Calculated properties

BaNi2Al9 [#191], r2SCAN-optimized geometry / PBEsol / product of bulk resistivity and electron mean free path for current along a, with constant mean free path: 19.9 ×10⁻¹⁶ Ω m² / c-axis ρ₀λ figure of merit in the constant-mean-free-path approximation: 16.3 ×10⁻¹⁶ Ω m² / resistivity × mean free path (constant MFP, based on direction-averaged conductivity): 18.6 ×10⁻¹⁶ Ω m²
Si–N bond cleavage in the silicon nitride cluster model Si(NH2)2F-NHSiH3 by HF with H3PO4 in aqueous solution, explicit solvation by 3 extra waters, 1 molar etchant in preassociated form, associative channel / B3LYP-D4/C-PCM (remark: this method missed its lab check; probably overstates the barrier, as another protonated group would leave first; ωB97M-V's Si-N barriers are far below those from measured etch rates) / free-energy increase ΔG at 25 °C between the two states identified by ωB97M-V as setting the barrier: 41.4 kJ/mol
zincblende InP [#216], antimony-for-indium substitution, defects of charge +2, ignoring scattering from mobile carriers / r2SCAN + T-matrix and Boltzmann transport (remark: this method missed its lab check on dopants that give free carriers; the defect's scattering is probably a little low) / lattice heat conductivity for 1 × 10¹⁷ defects per cubic centimetre at 300 K: 64.2 W/m-K / κph (T = 300 K, n_def = 1 × 10¹⁸ cm⁻³): 63.7 W/m-K / phononic thermal conductivity at 300 K with 1 × 10¹⁹ defects per cubic centimetre: 59.3 W/m-K / κph (T = 300 K, N_def = 1 × 10²⁰ cm⁻³): 40.5 W/m-K / lattice thermal conductivity at 300 K for a defect concentration of 1 × 10²¹ cm⁻³: 19.4 W/m-K
monoclinic HfO2, interstitial boron, charge 0, spin 1/2, about C1 symmetry, nucleus: Hf with 7 O at 2.04 to 2.24 Å, 3.22 Å from the atom with the most spin / DD-PBE0 on HSE06 geometries (remark: hardly checked against measurements for such a metal; this charge is never the stable one; the orbital term is left out, and may be large; the isotropic part lacks core polarization) / A_iso(¹⁷⁷Hf): 20.9 MHz / dipolar ¹⁷⁷Hf hyperfine coupling constant T (A∥ = a_iso + 2T): 1.06 MHz
single Cu atom adsorbed on a pseudomorphic Nb bilayer on Mo(110) / PBEsol (remark: the same calculation in r2SCAN+rVV10 missed its lab check on metal adatoms; the added element's arrangement is assumed) / ΔE_ads from the free atom (negative = exothermic): -3.738 eV
bond scission in a free MnH(CO)3 molecule to form MnH(CO)2 and CO / B2GP-PLYP-D3(BJ)//ωB97X-D3(BJ) (remark: not checked against measurements; a ground state's spin is unsure; spin-contaminated) / ΔE_diss(0 K): 1.34 eV
a-SiO2 slab with 4.1 surface OH per nm², reaction [C4H12NSi]* + Ru(chd)(CO)3 → [C4H12NSi]Ru(chd)(CO)2* + CO (Ru(chd)(CO)3 = tricarbonyl(1,3-cyclohexadiene)ruthenium) at a full inhibitor layer of bis(dimethylamino)dimethylsilane (bound by SiMe2(NMe2)2 + H* → SiC4H12N* + C2H7N; 2.1 per nm²), less one molecule per cell,, surface cell area 1.45 nm² / r2SCAN+rVV10 (remark: an unconfirmed saddle; one patch of a glass that a learned potential made; the reference layer relaxed to a lower form; the slab has a lower form) / reacting Ru-N distance at the transition state: 3.09 angstrom / reacting Ru-C distance at the transition state: 2.90 angstrom
2H-MoTe2, arsenic-for-molybdenum substitution / HSE06 (remark: this method missed its lab check) / (0/+) thermodynamic transition level above the valence band edge: 0.17 eV / (0/+) thermodynamic transition level below the conduction band edge: 1.04 eV / (−/0) thermodynamic transition level above the valence band edge: 0.65 eV / (−/0) thermodynamic transition level below the conduction band edge: 0.56 eV
otherwise H-covered Si(111), band of the scissor of PH2 bonded to Si (one mode per cell) at the reacting site after the step PH3(g) → PH2* + H* (at two neighbouring top atoms (bare Si and bare Si)), 1.2 nm² cell / r2SCAN+rVV10 (remark: the product may have lower forms) / harmonic frequency ω: 1075 cm⁻¹ / harmonic vibrational frequency upon H-to-D isotopic substitution: 772 cm⁻¹
tetragonal (P42/nmc) Hf0.5Zr0.5O2 with Mg on 6.25% of the cation sites and compensating vacancies on 3.12% of the O sites, clamped to the polar phase's (001) plane at -2% biaxial strain, in its own lowest orientation, one quasi-random Hf15Zr15Mg2O62 cell / LDA (remark: not checked against measurements) / average high-frequency dielectric constant ε∞: 5.23
β-Ga2O3 (C2/m) with 4.17% Hf occupancy of the Ga sublattice (N_Hf = 1.6×10²¹ cm⁻³), periodic array of neutral dopants, site beside 6 O, at the undoped r2SCAN lattice, a competing form, moved to the site beside 4 O, site symmetry m / r2SCAN (remark: not checked against measurements) / energy relative to the preferred form with site symmetry m: 0.94 eV / mean NN distance dNN of Hf: 1.933 angstrom / min. NN distance of Hf: 1.923 angstrom / longest first-neighbour distance around the hafnium atom: 1.954 angstrom / displacement of the Hf atom from its ideal lattice site: 0.14 angstrom
amorphous Si3N4 with 4.3 NH2 and 4.3 NH per nm², reaction PhCOOH → C7H5O2* + H* (by O-H scission, opening one of the surface's Si-N bonds; PhCOOH = benzoic acid), 1.16 nm² cell, gas at 10 Pa / transition-state theory on HSE06-D3(BJ)//r2SCAN+rVV10 (remark: r2SCAN+rVV10 missed its lab check on sticking probabilities; its edge-sharing tetrahedra may be unusually reactive; one patch of a glass that a learned potential made; the saddle covers only part of the step; the slab has a lower form; with estimated vibrations) / Arrhenius Ea of the reaction from the adsorbed state at 250 °C: 0.59 eV / log10 of the first-order rate constant for reaction of the adsorbed species, in s⁻¹, at 250 °C: 7.2 / lg(k_rev/s⁻¹), T = 250 °C: 6.8 / log₁₀ of the forward reaction rate per surface site (s⁻¹) at 250 °C, back reaction ignored: 4.1
Si0.5Ge0.5(100)-(2×1):H surface (initially one H per dimer atom) with HF added at a coverage of 2.4 nm⁻², recoil ejection of SiF3 from the surface, SiF3 launched as a whole with 4.088 eV along the outward normal, its Si having 1 bond to surface Ge and lying 1.01 Å below the outermost atom, 1.22 nm² surface cell, T = 0 K, single trajectory / r2SCAN molecular dynamics / surface-normal KE of SiF3 at 17.8 fs: 3.46 eV / surface-normal KE of SiF3 at 37.3 fs: 2.48 eV / surface-normal KE of SiF3 at 59.8 fs: 1.61 eV / surface-normal KE of SiF3 at 89.8 fs: 0.84 eV / surface-normal KE of SiF3 at 131.8 fs: 0.45 eV
AbA-BcB-AbA-BcB-stacked 4-layer WSe2, stacking written from the bottom layer up, anion sites capitalized, field-effect doping with two symmetric gates, 300 K electronic temperature, no relaxation upon doping / r2SCAN+rVV10 (remark: not checked against measurements) / fraction of holes in layer 1 from the bottom at p = 3×10¹³ cm⁻²: 0.19 / fraction of holes in layer 2 from the bottom at p = 3×10¹³ cm⁻²: 0.32 / fraction of holes in layer 3 from the bottom at p = 3×10¹³ cm⁻²: 0.28 / fraction of holes in layer 4 from the bottom at p = 3×10¹³ cm⁻²: 0.22 / fraction of holes in layer 1 from the bottom at p = 1×10¹³ cm⁻²: 0.12 / fraction of holes in layer 2 from the bottom at p = 1×10¹³ cm⁻²: 0.40
tetragonal P42/nmc ZrO2 co-doped with Ga on 12.5% of cation sites and F on 6.25% of anion sites, no applied stress, one SQS realization with cell contents Zr28Ga4O60F4 / r2SCAN (remark: not checked against measurements) / computed E_gap (counting any defect levels): 4.59 eV
a-InGaZnO4 at a low density of 5.24 g/cm³, In atom (bonded to 4 O and 1 H; to 5 O without the defect; 2.09 Å from the defect) at interstitial H (charge -1; as H on metal; nearest metals In at 1.9 Å, In at 2.1 Å, Ga at 3.1 Å, Ga at 3.1 Å and Zn at 3.4 Å) / HSE06 on r2SCAN geometries (remark: such values missed their lab check, which had only other elements; a learned potential made the glass; usually not the lowest form at this charge) / ¹¹⁵In quadrupolar coupling constant C_Q: -242 MHz
rutile TaO2, r2SCAN-optimized geometry / LAK + Boltzmann transport with a constant mean free path (remark: not checked against measurements; the lattice has imaginary phonons at 295 K in one or more functionals) / relative resistivity change in a transverse magnetic field (orbital effect, averaged over three axes, B times mean free path of 100 T nm): 0.20 % / relative resistivity change in a transverse magnetic field (orbital effect, averaged over three axes, B times mean free path of 1000 T nm): 13 % / three-axis-averaged longitudinal orbital magnetoresistance at Bλ = 100 T·nm: 0.15 % / three-axis-averaged longitudinal orbital magnetoresistance at Bλ = 1000 T·nm: 7.0 %
TiO2 in the rutile structure with Y on 2 of the Ti sites and H on 2 of the interstitial sites in 8 formula units, lowest arrangement found, stress-free, space group Ima2, the ideal rutile cell's axes a ≤ b, single domain at 0 K and fixed strain / r2SCAN+rVV10 with PBEsol's Born charges and ε∞ (remark: this method missed its lab check; undoped rutile TiO2 comes out much too soft) / orientationally averaged static dielectric constant: 46.2 / static dielectric constant along a: 40.9 / static dielectric constant along b: 40.9 / total (ionic + electronic) dielectric constant in the c direction: 56.8
zircon-type HfSiO4, silicon-on-hafnium antisite, charge +2, spin 1, about C1 symmetry, nucleus: O with 1 Si at 1.67 Å and 1 Hf at 2.15 Å, 2.85 Å from the atom with the most spin / PBEsol on HSE06 geometries (remark: a lower, rearranged state exists) / isotropic hyperfine interaction with the oxygen-17 nucleus: -12.1 MHz / ¹⁷O axial hyperfine parameter b with A∥ = a + 2b: -36.6 MHz / ¹⁷O quadrupole coupling constant: -6.78 MHz / atomic spin population (Voronoi partitioning): 0.535 electrons
the aqueous conversion of [VOF(H2O)4]⁺ (distorted octahedral, doublet) to [VOF(H2O)3]⁺ (square pyramidal, doublet), balanced by liquid water / r2SCAN-D4/SMD//B3LYP-D4 with no outer waters (remark: not checked against measurements) / ΔG⦵ at 25 °C: 10.3 kJ/mol
reaction Ru(cymene)(chd)* → Ru(chd)* + cymene* on Ru(0001) precovered with 0.6 cymene per nm², 1.59 nm² cell, chd: 1,3-cyclohexadiene, cymene: p-cymene / harmonic transition-state theory on optB88-vdW//rev-vdW-DF2 (remark: the same calculation in rev-vdW-DF2 missed its lab check on clean surfaces' barriers; the barrier may be too high, as the path starts above the reactants' lowest state; may be too fast, as any rise to the separated fragments isn't counted) / log10 of the forward rate constant in s⁻¹ at 200 °C: 3.6 / log10 of the forward rate constant in s⁻¹ at 300 °C: 5.2 / log10 of the forward rate constant in s⁻¹ at 400 °C: 6.4
clean (100)-oriented TiN surface, reaction Zr(NMe2)4 → Zr(NMe2)3* + NMe2* (Zr(NMe2)4 = tetrakis(dimethylamido)zirconium), surface cell area 1.16 nm² / r2SCAN+rVV10 (remark: not checked against measurements) / reaction energy from the separated reactants to the adsorbed products: -2.54 eV
Cu2O [Pn-3m], Cl on O's site next to interstitial H, in its lowest form at each charge / DD-r2SCAN (remark: the supercell may bias an open shell's anisotropy; not checked against measurements) / lowest (most negative or least positive) strain derivative of the formation energy among defect orientations, (001) biaxial tension, charge state -1, Fermi level at the valence band maximum: -1 meV/% / largest (most positive) strain derivative of the formation energy among defect orientations, (001) biaxial tension, charge state -1, Fermi level at the valence band maximum: 16 meV/% / strain sensitivity of the defect formation energy under [110] uniaxial tensile stress, signed minimum over orientations (q = -1, Fermi level at VBM): -47 meV/% / strain coefficient of the formation energy (tension positive) for uniaxial loading along [110] with free lateral relaxation, most positive over orientations, charge -1, Fermi level at EV: 56 meV/%
Zn/Zn(1 ML)/Cu(111) with the overlayer pseudomorphic, single adatom / PBEsol (remark: not checked against measurements; the added element's arrangement is assumed) / activation energy for adatom hopping along the easiest direction: 0.024 eV